PBEsol gives Au3AlSbP (P2_1/m, #11) an average nearest-neighbor distance at the 12-coordinate P site of 3.154 Å.
PBEsol gives Pt16BiP (C2/m, #12) an average nearest-neighbor distance at the 12-coordinate P site of 2.783 Å.